Calculated properties

At the harmonic transition-state theory on RPBE//rev-vdW-DF2 level, the reaction RhO(CH2CHCH2)* → RhO* + CH2CHCH2* on Rh(100) shows a log10 of the rate constant of the forward reaction in s⁻¹ at 200 °C of 10.2, a log10 of the rate constant of the forward reaction in s⁻¹ at 300 °C of 10.8, a log10 of the rate constant of the forward reaction in s⁻¹ at 400 °C of 11.2 and a lg(k$_{rev}$/s⁻¹) at 300 °C, site-normalised, unit coverages of 9.6. At the DD-r2SCAN level, Sc on Hf's site next to a vacancy of O in monoclinic HfO2 (space group P21/c) (in its lowest form at each charge) (remark: not checked against measurements) shows a relaxation volume of the defect with charge +1, electron chemical potential at the VBM of -1.1 Å^3, a relaxation volume in charge state +1 with the Fermi level at the conduction band minimum of 0.2 Å^3, a dE_f/dε_∥ ((001) biaxial strain, tension positive, charge state +1, E$_F$ = E$_{VBM}$) of 28 meV/% and a dE_f/dε (uniaxial stress ∥ [100], tensile ε > 0, q = +1, E$_F$ = E$_{VBM}$) of 20 meV/%. At the r2SCAN level, a Zn atom (with a share of the trapped electrons; neighbours O at 1.96, 1.99 and 2.08 Å; nearest metal In at 2.82 Å; 4.08 Å from the defect) at interstitial H (charge -1; as a hydroxyl; nearest metals Zn at 2.5 Å, In at 2.5 Å, Zn at 2.5 Å, In at 2.9 Å and Zn at 3.1 Å) in amorphous In-Zn oxide (In:Zn = 2:1) (remark: not checked against measurements; a learned potential made the glass; it may ionize in a larger cell; metals trap two of the electrons, and in HSE06 such forms are almost never as stable as charge +1; without the cell's charged background, about 0.2 eV higher per unit of positive charge; with the core hole its sign may differ) shows an initial-state ΔBE(Zn 1s) vs. the Zn mean in the defect-free film of 0.59 eV and an initial-state chemical shift of the Zn 1s XPS binding energy from the same atom's defect-free value of 0.77 eV. According to r2SCAN, the oxygen–zinc complex (O$_{i}$–Zn$_{Si}$) in diamond cubic Si (net magnetization 0 μB (q = 0), 1 μB (q = -1), metastable geometry for q = 0) (remark: such energies were too low in their lab check) has a vertical photoionization energy for electron emission from charge state -1 of 0.55 eV, a vertical photoluminescence energy for hole capture at charge -1 of 0.22 eV and a vertical photoionization energy for hole emission from charge state 0 of 0.73 eV. According to LAK on r2SCAN geometries, an O atom (bonded to 3 In and 1 Ga; 3.68 Å from the defect) at interstitial H (charge -1; as a hydroxyl; nearest metals Ga at 2.4 Å, In at 2.5 Å, In at 2.7 Å, In at 2.9 Å and In at 3.0 Å) in amorphous In-Ga-O with In:Ga = 2:1 (remark: such values missed their lab check; a learned potential made the glass; the structure isn't a minimum in HSE06; it may ionize in a larger cell; metals trap two of the electrons, and in HSE06 such forms are almost never as stable as charge +1) has a ¹⁷O C_Q of 1.88 MHz. According to optB88-vdW//rev-vdW-DF2, the reaction Ir(CH2CHCH2)(CO)3(g) + 7/4 O2(g) → Ir(s) + CH2CCH2(g) + 3 CO2(g) + 1/2 H2O(g) (remark: this method missed its lab check, putting depositions too far uphill) has a reaction energy (electronic) of -7.47 eV, a ΔG$_{rxn}$ (200 °C, each gas at 1 bar) of -8.41 eV, a ΔG$_{rxn}$ (300 °C, each gas at 1 bar) of -8.60 eV and a ΔG$_{rxn}$ (400 °C, each gas at 1 bar) of -8.79 eV. According to r2SCAN, an O atom (bonded to 4 In; 3.23 Å from the defect) at an O vacancy (charge +2; the missing O was bonded to 3 In; nearest metals In at 2.3 Å, In at 2.5 Å, In at 3.0 Å, In at 3.6 Å and In at 3.7 Å) in amorphous In-Zn-O with In:Zn = 5:1 (remark: such values missed their lab check; a learned potential made the glass; includes a lasting rearrangement of the glass) has a ¹⁷O C_Q of 1.83 MHz and an EFG asymmetry parameter η of 0.74. According to harmonic transition-state theory on RPBE//rev-vdW-DF2, the reaction SiH3N(CH3)2* → N(CH3)2* + SiH3* on Si-terminated C54-TiSi2(111) precovered with 3.9 (Cp) per nm² (1.82 nm² of surface per periodic cell) (remark: the layer has a lower arrangement that the search missed; the surface itself rearranges; the layer rearranges into a higher form than its reference, and a lower one may exist; getting through the layer probably has a higher barrier; may be too fast, as any rise to the separated fragments isn't counted) has a decadic logarithm of the reactive sticking coefficient at 300 °C in the absence of blocking by the layer of -25.2. According to r2SCAN, diffusion of the interstitial O along the coincidence interface of C54 TiSi2(001) with N-terminated TiN(111) (surface unit cell ratio 7:19, rotation angle 4.2°, TiN strain -3.1% and -3.6%, axis convention a < b < c) (remark: this method missed its lab check; an idealized interface; some host atoms leave their sites in the lowest form) has a migration energy along [110] of 1.54 eV, a migration energy barrier for the in-plane direction perpendicular to [110] of 1.54 eV, an excess migration barrier over bulk for the easiest direction of 1.07 eV and a migration barrier in the easiest direction minus the bulk's, plus the segregation energy of -1.54 eV. At the PBEsol on HSE06 geometries level, silver at the titanium position in antiferrodistortive SrTiO$_3$ (charge -1, spin 1, about C1 symmetry, nucleus: Ti with 6 O at 1.88 to 2.05 Å, 3.93 Å from the atom with the most spin, mean of 2 alike) (remark: hardly checked against measurements for such a metal; some of the distortion may be the host's own) shows a ⁴⁷Ti Fermi contact term a$_{iso}$ of -4.13 MHz and a ⁴⁷Ti anisotropic hyperfine coupling b (A∥ = a + 2b) of -1.18 MHz. According to r2SCAN+rVV10 on rev-vdW-DF2 geometries, an ordered monolayer of the carboxylic acid C12H25NO2 (R-COOH → RCOO* + ½ H2, R = 11-aminoundecyl) on clean nickel (111) surface (1-molecule cell, 3.85 molecules/nm²) (remark: not checked against measurements) has an average reaction energy per adsorbate (uncoated surface and gas as reference, negative = favourable) of -2.17 eV and a φ (uncoated substrate) of 5.00 eV. At the RPBE//rev-vdW-DF2 level, SiH$_4$* on TaSi$_2$(10$\bar{1}$2) (Si-terminated) with 7.9 Br per nm² pre-adsorbed (1.53 nm² of surface per periodic cell) (remark: the same calculation in rev-vdW-DF2 missed its lab check on clean surfaces; the surface itself rearranges; it may split as it lands; the layer has a lower arrangement that the search missed; may include a further rebuilding of the surface) shows an adsorption energy, with more negative values meaning stronger binding of 0.11 eV. At the HSE06 on r2SCAN geometries level, Al_Si at the Si core of the 90° Shockley partial dislocation in SiC (space group F$\bar{4}$3m, #216) (Burgers vector 1/6⟨112⟩, line along ⟨110⟩, glide plane (111), core structure: glide set, with the double-period reconstruction, one defect per 12.3 Å of line) (remark: the same calculation in r2SCAN missed its lab check in Si) shows a defect–dislocation binding energy at midgap E$_F$, q = +1 at the core and q = -1 in the bulk, positive for attraction of 0.93 eV and a binding energy to the dislocation in charge state -1 (positive = attractive) of 0.61 eV. According to HSE06 at r2SCAN's lattice, the hydrogen–nitrogen complex (H$_{i}$–N$_{As}$) in zinc-blende GaAs (space group F$\bar{4}$3m, #216) (q = 0, C3v) has a bond length r(H–N) at the defect centre (64-site cell, one-point Brillouin-zone sampling) of 1.039 Å. According to LC-ωPBE-D3(BJ)/SMD//B3LYP-D4 with no outer waters and a literature proton hydration energy, the formation of [As(C$_4$H$_2$O$_6$)(OH)$_3$]²⁻(aq) and H⁺(aq) from [As(C$_4$H$_3$O$_6$)(OH)$_3$]⁻(aq) (ligand, in any protonation state: L-tartrate) (remark: the same calculation in ωB97M-V/SMD missed its lab check; the method's mean absolute error on like measurements is 4.1 log units) has a pKa value at 25 °C of 6.7. According to G0W0@ωB97X-D3(BJ)//ωB97X-D3(BJ), gaseous GaMe3(SMe2) (name: (dimethyl sulfide)trimethylgallium) (remark: not checked against measurements) has an ionisation energy of occupied level 8, counted from the highest, degenerate levels grouped of 15.4 eV, an ionisation energy of occupied level 9, counted from the highest, degenerate levels grouped of 16.1 eV, an ionisation energy of occupied level 10, counted from the highest, degenerate levels grouped of 20.4 eV, an ionisation energy of occupied level 11, counted from the highest, degenerate levels grouped of 21.0 eV, an ionisation energy of occupied level 12, counted from the highest, degenerate levels grouped of 21.5 eV and an ionisation energy of occupied level 13, counted from the highest, degenerate levels grouped of 23.6 eV. According to r2SCAN + T-matrix and Boltzmann transport, platinum at the zinc position in wurtzite ZnO (q = -1 (1 unpaired electron), Pt off its site, free-carrier scattering excluded, directional average) (remark: this method missed its lab check on dopants that give free carriers; the defect's scattering is probably a little low; leaves out scattering by the defect's spin or reorientation) has a defect density threshold for 10% suppression of κ$_{ph}$ at T = 300 K of 4e+18 cm^-3 and a defect density threshold for 50% suppression of κ$_{ph}$ at T = 300 K of 6.2e+19 cm^-3. According to r2SCAN, NiSi$_2$ (space group Fm$\bar{3}$m, #225) (CaF2-type, under uniaxial tensile stress along [111]) (remark: past the first instability in r2SCAN) has a smallest Christoffel matrix eigenvalue ρv² over all directions at 27.5% tensile strain of 10.6 GPa. According to transition-state theory with Eckart tunneling on r2SCAN-D4//ωB97X-D3(BJ), the gas-phase abstraction Cu(dmap)2 + H → Cu(CH3N(CH3)CH2C(CH3)O)(dmap) + H2 (dmap: 1-dimethylamino-2-propoxide) (remark: not checked against measurements; spin-contaminated) has a log10 of the high-pressure-limit rate constant (cm³ molecule⁻¹ s⁻¹) at 100 °C of -8.7, a log10 of the high-pressure-limit rate constant (cm³ molecule⁻¹ s⁻¹) at 200 °C of -8.8, a log10 of the high-pressure-limit rate constant (cm³ molecule⁻¹ s⁻¹) at 300 °C of -9.0 and a log10 of the high-pressure-limit rate constant (cm³ molecule⁻¹ s⁻¹) at 400 °C of -9.2. According to one-shot HSE06 on r2SCAN+rVV10 orbitals and geometries, an unsupported 6-cation-layer slab model of the rutile (P42/mnm) TiO$_2$ (100) surface (2×2 slab, coverage of 5 HF per 54 Å² on each face) (remark: this method missed its lab check; some molecules are loosely bound and turn easily; sensitive to the arrangement of H; the k-mesh can miss a band edge) has an ionisation potential from the bulk valence band maximum averaged over the two faces of 7.86 eV. According to DD-r2SCAN, Ta on Al's site in α-Al2O3 (space group R-3c) (net spin 3 μB at charge -1 and 2 μB at charge -2) (remark: such values missed their lab check) has a reorganization energy in charge state -1, from the optimized geometry of charge state -2 of 2.48 eV. At the r2SCAN+rVV10//rev-vdW-DF2 level, the reaction Mo(NH)I3* → Mo(HI)NI2* on Mo/N-terminated β-Mo2N(001) (remark: this method puts whole depositions too far uphill; the program warned about an electronic state) shows a surface reaction energy ΔE, each adsorbate in its own cell of 2.12 eV. According to r2SCAN+rVV10, one Xe atom in regular-density glassy SiO$_2$ (structure created by bond switching) (guest in the most stable position of one cell, its centre 3.2 Å from the nearest atom of the empty glass, nearest guest–host pair Xe–O at 3.27 Å) (remark: not checked against measurements; the glass is a bond-switching model) has an incorporation energy E$_{inc}$ (free-gas reference, negative means bound) of -0.27 eV and a zero-point energy (ZPE) contribution to the energy of solution of 0.01 eV. According to PBEsol, rutile-type TiO$_2$ with 2 substitutional In on the Ti sublattice and 1 vacancy on the O sublattice per 24-formula-unit cell (lowest-energy config. found, stress = 0, SG P1, ideal rutile axes, a ≤ b) (remark: not checked against measurements; the rutile cell can't hold a distortion that may lower it) has a cell parameter a of 4.626 Å, a unit-cell edge length b of 4.629 Å, a c lattice parameter of 2.981 Å, a volume per formula unit of 31.92 Å^3 and a largest departure of a unit-cell angle from 90° of 1.3 °. At the HSE06-D3(BJ)//r2SCAN+rVV10 level, the reaction HfH* + 3 F* → Hf vacancy + HfHF3(g) at a top Hf atom (originally bonded to 6 F) on glassy HfOF$_2$ (simulation cell with a 1.39 nm² cross-section parallel to the surface) (remark: not checked against measurements; one site of one small amorphous model) shows a desorption energy of the volatile etch product of 2.52 eV. According to harmonic transition-state theory on r2SCAN+rVV10//rev-vdW-DF2, the reaction Ru(Me-amd)2(CO)2* → Ru(Me-amd)2(CO)* + CO* on Ru(10-15) precovered with 5.9 NH per nm² (1.69 nm² cell, Me-amd: N,N'-dimethylacetamidinate) (remark: the same calculation in rev-vdW-DF2 missed its lab check on clean surfaces' barriers; the layer rearranges into a higher form than its reference, and a lower one may exist; the search may have missed a lower arrangement of the layer; any barrier to entering the layer is left out; may be too fast, as any rise to the separated fragments isn't counted) has a decadic logarithm of the reactive sticking coefficient at 300 °C in the absence of blocking by the layer of 0.0. At the r2SCAN+rVV10 level, wurtzite GaN with Sr on 4.17% of the cation sites and Hf on 4.17% of the cation sites (stress-free, one quasi-random Ga44Sr2Hf2N48 cell, uniform polarization reversal through the layered hexagonal structure) (remark: this method missed its lab check; real films switch at far lower fields) shows a homogeneous-switching coercive field from the path's steepest slope, forward of 36.8 MV/cm and a backward-switching intrinsic E$_c$, from the steepest gradient of the energy–polarization path of 35.7 MV/cm. According to RPBE on r2SCAN geometries, vacancy-mediated gallium diffusion in HfC (space group Fm$\bar{3}$m, #225) (Hf-site substitutional–vacancy pair, vacancy also on the Hf site) (remark: the same calculation in r2SCAN missed its lab check; a lower resting form isn't counted; a lower path may be missing) has a Q at fixed vacancy concentration of 2.71 eV. According to r2SCAN, Ta interstitial in a-Ni$_{50}$Ta$_{50}$ (starting positions at the largest voids, after relaxation, mean over sites) (remark: a learned potential made the glass) has a net Bader charge on Ta at the saddle point of the lowest-barrier jump of 0.67 e, an atomic volume of Ta from Bader analysis, saddle point of the easiest hop of 15.7 Å^3, a magnetic moment of Ta at the saddle point of the lowest-barrier hop of 0 Bohr magnetons and a first-neighbor distance of Ta at the saddle of the hop with the lowest activation energy of 2.43 Å. According to PBEsol on HSE06 geometries, Al on Y's site next to Ca on Y's site in cubic Y2O3 (space group Ia-3) (charge 0, spin 1/2, on the Y site with 6 O at a mean 2.28 Å and the Y site with 6 O at a mean 2.28 Å, about C1 symmetry, nucleus: Y with 6 O at 2.23 to 2.38 Å, 2.28 Å from the atom with the most spin) (remark: a lower, rearranged state exists; the isotropic part lacks core polarization) has a ⁸⁹Y isotropic hyperfine coupling constant of 5.45 MHz and a ⁸⁹Y dipolar hyperfine coupling constant T (A∥ = A$_{iso}$ + 2T) of -0.01 MHz. At the PBEsol level, Os (space group P6$_3$/mmc, #194) ([10$\bar{1}$0] tensile deformation with full transverse and shear relaxation) (remark: not checked against measurements; in r2SCAN an instability sets in before the peak) shows an engineering tensile strain at peak stress of 17.5 %. According to ωB97X-D3(BJ), gaseous BMe2(hfac)⁻ (doublet, anion of: (hexafluoroacetylacetonato)dimethylborane) has a Hirshfeld partial charge on boron of 0.14 e, a Hirshfeld fragment charge per coordinated methyl group of -0.19 e, a Hirshfeld partial charge on the hexafluoroacetylacetonate ligand of -0.76 e, a Hirshfeld ρ$_s$(B) of 0.02, a minimum stockholder (Hirshfeld) spin population summed over the atoms of one methyl ligand of 0.00 and a highest methyl ligand spin population (Hirshfeld) of 0.01.